Simulation summary

Within DD-r²SCAN, S on P's site next to a vacancy of Ga in zinc-blende GaP (space group F-43m) (in its lowest form at each charge) (remark: not checked against measurements) is found to have a lowest principal value of the defect elastic dipole, q = -1, Fermi energy at the valence-band maximum (expansion positive) of -9.5 eV, an intermediate principal component of the defect elastic dipole in charge state -1, Fermi energy at the valence-band maximum, positive for a defect that expands the host of -3.7 eV and a highest principal component of the elastic dipole tensor, P$_{max}$ (charge state -1, Fermi level at the valence band maximum, positive for expansion of the host) of -2.4 eV. The Mg-Ta pair (Mg$_{\mathrm{Hf}}$–Ta$_{\mathrm{Hf}}$) in hafnium zirconate (space group Pc, no. 7) (alloy with ordered site occupancies, energetically preferred defect structure taken separately for each charge) was studied in HSE06 (remark: the supercell may bias an open shell's anisotropy; not checked against measurements), where its minimum principal component of the elastic dipole tensor for q = 0 (positive = expansive) equals -5.4 eV, its median of the three elastic dipole tensor eigenvalues for the defect with charge 0 (positive when the crystal tends to expand) equals -3.0 eV and its highest principal component of the elastic dipole tensor, P$_{max}$ (charge state 0, positive for expansion of the host) equals -0.6 eV. Y on Hf's site next to interstitial H in monoclinic HfO2 (space group P21/c) (in its lowest form at each charge) was studied in r2SCAN (remark: the pair may not be bound; not checked against measurements), where its lowest principal value of the defect elastic dipole, q = -2, Fermi energy at the valence-band maximum (expansion positive) equals 8.3 eV, its intermediate principal component of the defect elastic dipole in charge state -2, Fermi energy at the valence-band maximum, positive for a defect that expands the host equals 12.5 eV and its highest principal component of the elastic dipole tensor, P$_{max}$ (charge state -2, Fermi level at the valence band maximum, positive for expansion of the host) equals 19.4 eV. The C-Si pair (C$_{\mathrm{Al}}$–Si$_{\mathrm{Al}}$) in alpha-aluminum(III) oxide (space group R-3c, no. 167) (minimum-energy configuration at every charge state) was studied in HSE06 (remark: the supercell may bias an open shell's anisotropy; not checked against measurements), where its lowest principal value of the defect elastic dipole, q = +1, Fermi energy at the valence-band maximum (expansion positive) equals -15.3 eV, its intermediate principal component of the defect elastic dipole in charge state +1, Fermi energy at the valence-band maximum, positive for a defect that expands the host equals -15.3 eV and its highest principal component of the elastic dipole tensor, P$_{max}$ (charge state +1, Fermi level at the valence band maximum, positive for expansion of the host) equals 9.0 eV. The Zr-vacancy pair (Zr$_{\mathrm{La}}$–V$_{\mathrm{O}}$) in A-type lanthanum sesquioxide (minimum-energy configuration at every charge state) was studied in DD-r²SCAN (remark: the supercell may bias an open shell's anisotropy; not checked against measurements), where its lowest principal value of the defect elastic dipole, q = +2, Fermi energy at the valence-band maximum (expansion positive) equals -13.3 eV, its intermediate principal component of the defect elastic dipole in charge state +2, Fermi energy at the valence-band maximum, positive for a defect that expands the host equals -13.3 eV and its highest principal component of the elastic dipole tensor, P$_{max}$ (charge state +2, Fermi level at the valence band maximum, positive for expansion of the host) equals -1.9 eV. Within r2SCAN, a Ti interstitial defect (Ti$_{\mathrm{i}}$) in bixbyite yttrium sesquioxide (ground-state configuration along the migration path) (remark: depends on the cell's size; not checked against measurements) is found to have a lowest principal value of the defect elastic dipole, q = +4, Fermi energy at the valence-band maximum (expansion positive) of 19.6 eV, an intermediate principal component of the defect elastic dipole in charge state +4, Fermi energy at the valence-band maximum, positive for a defect that expands the host of 19.6 eV and a highest principal component of the elastic dipole tensor, P$_{max}$ (charge state +4, Fermi level at the valence band maximum, positive for expansion of the host) of 21.4 eV. Within HSE06, interstitial C in zinc-blende GaAs (space group F-43m) (in its lowest form at each charge) is found to have a lowest principal value of the defect elastic dipole, q = +1, Fermi energy at the valence-band maximum (expansion positive) of -2.5 eV, an intermediate principal component of the defect elastic dipole in charge state +1, Fermi energy at the valence-band maximum, positive for a defect that expands the host of 7.5 eV and a highest principal component of the elastic dipole tensor, P$_{max}$ (charge state +1, Fermi level at the valence band maximum, positive for expansion of the host) of 15.2 eV. Within HSE06, the C-C pair (C$_{\mathrm{Si}}$–C$_{\mathrm{i}}$) in 4H-carborundum (minimum-energy configuration at every charge state) (remark: not checked against measurements) is found to have a lowest principal value of the defect elastic dipole, q = +1, Fermi energy at the valence-band maximum (expansion positive) of -9.8 eV, an intermediate principal component of the defect elastic dipole in charge state +1, Fermi energy at the valence-band maximum, positive for a defect that expands the host of -8.4 eV and a highest principal component of the elastic dipole tensor, P$_{max}$ (charge state +1, Fermi level at the valence band maximum, positive for expansion of the host) of 20.2 eV. Within DD-r²SCAN, substitutional Hg on the Ge site (Hg$_{\mathrm{Ge}}$) in tetragonal germanium(IV) oxide (minimum-energy configuration at every charge state) (remark: not checked against measurements) is found to have a lowest principal value of the defect elastic dipole, q = -2, Fermi energy at the valence-band maximum (expansion positive) of 22.5 eV, an intermediate principal component of the defect elastic dipole in charge state -2, Fermi energy at the valence-band maximum, positive for a defect that expands the host of 38.3 eV and a highest principal component of the elastic dipole tensor, P$_{max}$ (charge state -2, Fermi level at the valence band maximum, positive for expansion of the host) of 39.7 eV. Within DD-r²SCAN, the S-O pair (S$_{\mathrm{Ge}}$–O$_{\mathrm{i}}$) in germanium (minimum-energy configuration at every charge state) is found to have a lowest principal value of the defect elastic dipole, q = +1, Fermi energy at the valence-band maximum (expansion positive) of 1.0 eV, an intermediate principal component of the defect elastic dipole in charge state +1, Fermi energy at the valence-band maximum, positive for a defect that expands the host of 7.5 eV and a highest principal component of the elastic dipole tensor, P$_{max}$ (charge state +1, Fermi level at the valence band maximum, positive for expansion of the host) of 16.5 eV. Within HSE06, Ga on Sn's site next to Nb on Sn's site in rutile SnO2 (space group P42/mnm) (in its lowest form at each charge) (remark: the supercell may bias an open shell's anisotropy; not checked against measurements) is found to have a lowest principal value of the defect elastic dipole, q = +1, Fermi energy at the valence-band maximum (expansion positive) of -14.1 eV, an intermediate principal component of the defect elastic dipole in charge state +1, Fermi energy at the valence-band maximum, positive for a defect that expands the host of -9.1 eV and a highest principal component of the elastic dipole tensor, P$_{max}$ (charge state +1, Fermi level at the valence band maximum, positive for expansion of the host) of 2.4 eV. Within r2SCAN, Ti on Al's site next to Zn on Al's site in wurtzite AlN (space group P63mc) (in its lowest form at each charge) (remark: not checked against measurements) is found to have a lowest principal value of the defect elastic dipole, q = -1, Fermi energy at the valence-band maximum (expansion positive) of 1.2 eV, an intermediate principal component of the defect elastic dipole in charge state -1, Fermi energy at the valence-band maximum, positive for a defect that expands the host of 16.4 eV and a highest principal component of the elastic dipole tensor, P$_{max}$ (charge state -1, Fermi level at the valence band maximum, positive for expansion of the host) of 17.2 eV. Within DD-r²SCAN, N on O's site next to Nb on Zr's site in monoclinic ZrO2 (space group P21/c) (in its lowest form at each charge) (remark: the pair may not be bound; the supercell may bias an open shell's anisotropy; not checked against measurements) is found to have a lowest principal value of the defect elastic dipole, q = -2, Fermi energy at the valence-band maximum (expansion positive) of 2.4 eV, an intermediate principal component of the defect elastic dipole in charge state -2, Fermi energy at the valence-band maximum, positive for a defect that expands the host of 2.8 eV and a highest principal component of the elastic dipole tensor, P$_{max}$ (charge state -2, Fermi level at the valence band maximum, positive for expansion of the host) of 12.7 eV. Within r2SCAN, interstitial Na in wurtzite BeO (space group P63mc) (in the lowest form on its migration path) (remark: not checked against measurements) is found to have a lowest principal value of the defect elastic dipole, q = +1, Fermi energy at the valence-band maximum (expansion positive) of 15.0 eV, an intermediate principal component of the defect elastic dipole in charge state +1, Fermi energy at the valence-band maximum, positive for a defect that expands the host of 15.4 eV and a highest principal component of the elastic dipole tensor, P$_{max}$ (charge state +1, Fermi level at the valence band maximum, positive for expansion of the host) of 29.6 eV. The N-P pair (N$_{\mathrm{O}}$–P$_{\mathrm{Si}}$) in hafnon (hafnium(IV) silicate) (minimum-energy configuration at every charge state) was studied in r2SCAN (remark: the supercell may bias an open shell's anisotropy; not checked against measurements), where its lowest principal value of the defect elastic dipole, q = +1, Fermi energy at the valence-band maximum (expansion positive) equals -2.6 eV, its intermediate principal component of the defect elastic dipole in charge state +1, Fermi energy at the valence-band maximum, positive for a defect that expands the host equals -0.1 eV and its highest principal component of the elastic dipole tensor, P$_{max}$ (charge state +1, Fermi level at the valence band maximum, positive for expansion of the host) equals 2.9 eV. Substitutional Ag on the In site (Ag$_{\mathrm{In}}$) in indium monophosphide (minimum-energy configuration at every charge state) was studied in HSE06, where its minimum principal component of the elastic dipole tensor for q = 0 (positive = expansive) equals -4.1 eV, its median of the three elastic dipole tensor eigenvalues for the defect with charge 0 (positive when the crystal tends to expand) equals -4.1 eV and its highest principal component of the elastic dipole tensor, P$_{max}$ (charge state 0, positive for expansion of the host) equals 2.2 eV. The F-Sc pair (F$_{\mathrm{O}}$–Sc$_{\mathrm{Mg}}$) in magnesium monoxide (minimum-energy configuration at every charge state) was studied in DD-r²SCAN (remark: the supercell may bias an open shell's anisotropy; not checked against measurements), where its lowest principal value of the defect elastic dipole, q = +1, Fermi energy at the valence-band maximum (expansion positive) equals 8.1 eV, its intermediate principal component of the defect elastic dipole in charge state +1, Fermi energy at the valence-band maximum, positive for a defect that expands the host equals 8.4 eV and its highest principal component of the elastic dipole tensor, P$_{max}$ (charge state +1, Fermi level at the valence band maximum, positive for expansion of the host) equals 10.9 eV. Within r2SCAN, a Ca interstitial defect (Ca$_{\mathrm{i}}$) in rhombohedral perovskite lanthanum aluminium oxide (ground-state configuration along the migration path) (remark: rough, as the host's stress is far from linear; a rival form or path lies close; not checked against measurements) is found to have a lowest principal value of the defect elastic dipole, q = +2, Fermi energy at the valence-band maximum (expansion positive) of 22.3 eV, an intermediate principal component of the defect elastic dipole in charge state +2, Fermi energy at the valence-band maximum, positive for a defect that expands the host of 26.9 eV and a highest principal component of the elastic dipole tensor, P$_{max}$ (charge state +2, Fermi level at the valence band maximum, positive for expansion of the host) of 45.4 eV. Within r2SCAN, the In-vacancy pair (In$_{\mathrm{Zr}}$–V$_{\mathrm{Zr}}$) in B1 zirconium(III) nitride (ground-state configuration along the migration path) (remark: a rival form or path lies close; not checked against measurements) is found to have a lowest eigenvalue of the elastic dipole tensor (positive for lattice expansion) of -3.6 eV, a median of the three elastic dipole tensor eigenvalues (positive when the crystal tends to expand) of -2.0 eV and an elastic dipole tensor, max. principal value (> 0 for expansion) of -2.0 eV. Within DD-r²SCAN, the Zn-H pair (Zn$_{\mathrm{Cu}}$–H$_{\mathrm{i}}$) in cuprite (red copper oxide) (minimum-energy configuration at every charge state) (remark: not checked against measurements) is found to have a minimum principal component of the elastic dipole tensor for q = 0 (positive = expansive) of 2.1 eV, a median of the three elastic dipole tensor eigenvalues for the defect with charge 0 (positive when the crystal tends to expand) of 2.7 eV and a highest principal component of the elastic dipole tensor, P$_{max}$ (charge state 0, positive for expansion of the host) of 4.8 eV. Within r2SCAN, the N-vacancy pair (N$_{\mathrm{O}}$–V$_{\mathrm{Sc}}$) in cubic scandium sesquioxide (minimum-energy configuration at every charge state) (remark: the supercell may bias an open shell's anisotropy; not checked against measurements) is found to have a lowest principal value of the defect elastic dipole, q = +1, Fermi energy at the valence-band maximum (expansion positive) of -3.3 eV, an intermediate principal component of the defect elastic dipole in charge state +1, Fermi energy at the valence-band maximum, positive for a defect that expands the host of 2.3 eV and a highest principal component of the elastic dipole tensor, P$_{max}$ (charge state +1, Fermi level at the valence band maximum, positive for expansion of the host) of 3.3 eV. Within HSE06, the Ca-Ge pair (Ca$_{\mathrm{Ga}}$–Ge$_{\mathrm{Ga}}$) in monoclinic gallium sesquioxide (minimum-energy configuration at every charge state) (remark: the supercell may bias an open shell's anisotropy; not checked against measurements) is found to have a lowest principal value of the defect elastic dipole, q = +1, Fermi energy at the valence-band maximum (expansion positive) of 9.9 eV, an intermediate principal component of the defect elastic dipole in charge state +1, Fermi energy at the valence-band maximum, positive for a defect that expands the host of 14.2 eV and a highest principal component of the elastic dipole tensor, P$_{max}$ (charge state +1, Fermi level at the valence band maximum, positive for expansion of the host) of 17.9 eV. Within r2SCAN, the Mg-Ti pair (Mg$_{\mathrm{Si}}$–Ti$_{\mathrm{Si}}$) in beta-trisilicon tetranitride (space group P6$_{3}$/m, no. 176) (minimum-energy configuration at every charge state) (remark: not checked against measurements) is found to have a lowest principal value of the defect elastic dipole, q = -2, Fermi energy at the valence-band maximum (expansion positive) of 20.9 eV, an intermediate principal component of the defect elastic dipole in charge state -2, Fermi energy at the valence-band maximum, positive for a defect that expands the host of 25.0 eV and a highest principal component of the elastic dipole tensor, P$_{max}$ (charge state -2, Fermi level at the valence band maximum, positive for expansion of the host) of 36.3 eV. The Y-F pair (Y$_{\mathrm{Ca}}$–F$_{\mathrm{i}}$) in cubic calcium difluoride (minimum-energy configuration at every charge state) was studied in DD-r²SCAN (remark: not checked against measurements), where its minimum principal component of the elastic dipole tensor for q = 0 (positive = expansive) equals 1.8 eV, its median of the three elastic dipole tensor eigenvalues for the defect with charge 0 (positive when the crystal tends to expand) equals 2.1 eV and its highest principal component of the elastic dipole tensor, P$_{max}$ (charge state 0, positive for expansion of the host) equals 2.1 eV.